[scalar-relativistic PBE0] isolated neutral Cu–Ta diatomic system, lowest electronic state found, relative to the separated-atom limit (remark: not checked against measurements; lacks spin-orbit coupling, which matters here): E_int at R = 1 Å = 143.2 eV, E_int at R = 1.1 Å = 87.21 eV, E_int at R = 1.2 Å = 53.39 eV, E_int at R = 1.3 Å = 32.83 eV, E_int at R = 1.4 Å = 20.25 eV, E_int at R = 1.5 Å = 12.48 eV
[ωB97M-V/SMD//B3LYP-D4] aqueous-phase scission of the zirconium–oxygen bond in ZrF3-OZr(OH)3 (a molecular model for ZrO2) by the HF2⁻ ion, 1 M etchant, 3 more waters treated explicitly, bond from the metal to the incoming group forms first (remark: this method missed its lab check; includes the metal's uptake of water; the metal may hold too few waters; forms with a further bridge, which can be much lower, were left out): ΔG of the reactant complex vs. separated reactants (25 °C) = -83.1 kJ mol⁻¹, Gibbs free energy of the first transition state (Zr-F bond formation and H transfer) relative to the separated reactants at 25 °C = -65.4 kJ mol⁻¹, ΔG(INT1) at 25 °C relative to separated reactants (scissile bond intact, incoming non-water ligand coordinated to the metal) = -139.7 kJ mol⁻¹, ΔG(separated reactants → TS2) for Zr–F bond formation with transfer of H at 25 °C = -94.7 kJ mol⁻¹, relative free energy of the bond-intact second intermediate bearing a new non-aqua ligand on the metal (25 °C, sum of isolated reactants set to zero) = -170.9 kJ mol⁻¹, ΔG(TS3, 2 H transfers) vs. separated reactants at 25 °C = -133.2 kJ mol⁻¹